Formula; Space group; System; Method; Conduction band minimum below the vacuum level [eV]
SrTi2O5(100) surface; Cmcm; SrTi2O5-terminated, with SrTi2O5 beneath, from the bulk band edges; DFT-HSE06; 2.5